| formula | system | method | remark | shortest bond from adsorbate Cl to surface Nb [Å] |
|---|---|---|---|---|
| HCl adsorbed on bare Nb(110) | coverage 0.81 per nm², intact | rev-vdW-DF2 | at best metastable, as a reacted form is lower in r2SCAN+rVV10 | 2.77 |